A Cl interstitial in ZrO2 (space group Pca21) was studied in hybrid DFT (HSE06) (remark: the guest may have taken a host atom's site; this charge state isn't settled), where its nearest-neighbour distance d_NN of Cl (neighbour: Zr), charge +2 equals 2.39 Å.